- orthorhombic CsCdI₂Br (space group Pmm2): DFT-PBEsol energy relative to the Pmmm order 12.55 meV/atom
- orthorhombic Fe₂CoCu intermetallic (space group Cmcm): PET-OMat-S (machine-learned potential) energy relative to the Pmmm order -6.351 meV/atom
- orthorhombic ordered Sc₀.₂₅In₀.₅Al₀.₂₅N (space group Pmm2): PET-OMat-S (machine-learned potential) energy relative to the Pmmm order -34.60 meV/atom
- orthorhombic CsGeI₂Br (space group Pmm2): PET-OMat-S (machine-learned potential) energy relative to the Pmmm order 11.50 meV/atom
- Ta2CN (space group Pmmn): PET-OMAD-S (machine-learned potential) energy relative to the Pmmm order 7.130 meV/atom
- Ti2CdPb (space group I4/mmm): DFT-PBEsol (remark: doubtful: it includes the strain energy of another functional's geometry) energy relative to the Pmmm order -16.12 meV/atom
- Mg3CdF8 (space group Cmcm): DFT-PBEsol energy relative to the Pmmm order -20.22 meV/atom
- orthorhombic MnCo₂NiAl₄ intermetallic (space group Cmmm), Cmmm order with 71% unlike pairs: WC (remark: doubtful: it includes the strain energy of another functional's geometry) energy relative to the Pmmm order 10.21 meV/atom
- orthorhombic magnesium aluminum boride MgAl₃B₈ (space group Fmmm): optB88-vdW (remark: doubtful: it includes the strain energy of another functional's geometry) energy relative to the Pmmm order 4.877 meV/atom
- orthorhombic Fe₂PtPd intermetallic (space group Cmcm): EAM (force field) energy relative to the Pmmm order 0.831 meV/atom
- monoclinic ordered Sc₀.₇₅Ga₀.₂₅N (space group C2/c): vdW-DF-cx (remark: doubtful: it includes the strain energy of another functional's geometry) energy relative to the Pmmm order 2.032 meV/atom
- ZrGe2SiO8 (space group Amm2): rigid-ion Morse (force field) energy relative to the Pmmm order -8.232 meV/atom